When Na2InO2F in Pmmn, #59 is calculated with r²SCAN, the mh* along a is 0.48 m_e and the mh* (∥ b) is 16 m_e. We ran r2SCAN+rVV10 on CsCaDyBr6 in P-31c and found that its m* of holes parallel to the (001) plane is 4.2 m_e and its hole effective mass along the c axis is 9.9 m_e.